## Cl-modified Cu(110) (1.4 Cl nm⁻² added to the bare surface), recoil ejection of CuCl from the surface, kick along the outward normal to the group CuCl as a whole with ligands that it shared with its neighbours, which has 7 Cu-Cu and 1 Cl-Cu bonds to the surface and whose Cu lies 1.83 Å below the highest atom, 0.72 nm² cell at 0 K, one trajectory after a recoil of 4.452 eV
r2SCAN molecular dynamics results
instantaneous restoring force experienced by the CuCl moiety at time 20.61 fs: 1.91 eV/Å
instantaneous restoring force experienced by the CuCl moiety at time 37.28 fs: 1.98 eV/Å
instantaneous restoring force experienced by the CuCl moiety at time 63.94 fs: 1.60 eV/Å
instantaneous restoring force experienced by the CuCl moiety at time 90.71 fs: 1.31 eV/Å
instantaneous restoring force experienced by the CuCl moiety at time 130.9 fs: 0.89 eV/Å
instantaneous restoring force experienced by the CuCl moiety at time 184.48 fs: 0.55 eV/Å